Simulation summary

r2SCAN meta-GGA predicts that an O atom (bonded to 2 Ga and 1 Zn at 1.90 to 1.96 Å) in amorphous In-Ga-Zn-O (In:Ga:Zn = 1:2:1) (defect-free quenched configuration #1) (remark: such values missed their lab check; a learned potential made the glass) has a quadrupole coupling C_Q of ¹⁷O of -5.31 MHz and a field-gradient asymmetry η of 0.65.

r2SCAN meta-GGA predicts that W (No. 229) (under (123)[11-1] shear, all other stress components relaxed) has a stiffness of the softest long-wavelength acoustic wave (at 21% shear strain) of 14.2 GPa.

rev-vdW-DF2//r2SCAN+rVV10 gives the reaction Si2H6(g) → Si2H5* + H* (dissociative adsorption) at two neighbouring rebonded atoms at a step's foot (bare Si and bare Si) on adsorbate-free Si(001)-2×1 with SB steps in the rebonded configuration (4.73 nm² slab cell) (remark: not checked against measurements; other bonds change too; the steps were kept buckled, though a level form with spins is lower in some methods) an adsorption energy before reaction (negative if bound) of -0.68 eV.

PBE0-D3(BJ)//ωB97X-D3(BJ) predicts that e + GeCl2(C2H4) → C2H4 + GeCl2+ + 2e (dissociative ionization, gas phase) (remark: not checked against measurements) has a thermochemical threshold energy at 0 K of 10.35 eV.

r2SCAN meta-GGA gives an O atom (neighbours Ga at 1.82 Å (which has 4 O), Ga at 1.87 Å (4 O), Zn at 2.01 Å (4 O); 2.41 Å from the defect) at interstitial H (charge -1; as H on metal; nearest metals Ga at 1.7 Å, Zn at 1.8 Å, Ga at 2.2 Å, Ga at 2.6 Å and In at 3.5 Å) in amorphous In-Ga-Zn-O (In:Ga:Zn = 1:3:6) (remark: not checked against measurements; a learned potential made the glass; usually not the lowest form at this charge; without the cell's charged background, about 0.2 eV higher per unit of positive charge; with the core hole its sign may differ) an initial-state O 1s binding-energy shift (relative to its element's mean in the defect-free film) of 0.02 eV and an initial-state O 1s binding-energy shift (relative to the same atom without the defect) of -0.43 eV.

LDA on r2SCAN+rVV10 geometries gives a vacancy of O at the 180° domain wall on (100) in polar orthorhombic (Pca21) ZrO2 (with the tetragonal pattern reversed and the polar layers in register, charge +2, defect at (0.25, 0.75, 0.25) of the non-polar parent's cell, 3-fold O site, one defect per 51 Å² of wall) (remark: not checked against measurements; uncorrected for its images' field, which can attract the wall) a size of its energy difference between the two domains of 0.004 eV.

transition-state theory on ωB97M-V//r2SCAN+rVV10 predicts that the reaction PH2(tBu) → C4H10P* + H* (by P-H scission, with the H going to the surface's N or O, opening one of the surface's Si-N bonds; PH2(tBu) = (tert-butyl)phosphine) on NH2/OH/NH-terminated amorphous Si2N2O (1.7, 3.4 and 3.4 groups/nm², respectively) (surface cell area 1.18 nm², p = 10 Pa) (remark: r2SCAN+rVV10 missed its lab check on sticking probabilities; its edge-sharing tetrahedra may be unusually reactive; one patch of a glass that a learned potential made; the product can fall back, so it assumes a further step that takes 1 s; the slab has a lower form) has a log10 of the net rate per site in s⁻¹, ignoring competing reactions (150 °C) of -17.7, a log10 of the net rate per site in s⁻¹, ignoring competing reactions (250 °C) of -14.4, a log10 of the net rate per site in s⁻¹, ignoring competing reactions (350 °C) of -12.2 and a log10 of the net rate per site in s⁻¹, ignoring competing reactions (450 °C) of -11.2.

DFT-LDA gives rutile TiO2 with 1 Dy for Ti and 1 F for O in 8 formula units (lowest arrangement found, stress-free, space group Cm, the ideal rutile cell's axes a ≤ b) (remark: not checked against measurements; its symmetry isn't settled) a lattice constant a of 4.637 Å, a lattice constant b of 4.637 Å, a lattice constant c of 2.997 Å, a volume per formula unit of 32.20 Å³ and a largest deviation of a cell angle from 90° of 2.5 degrees.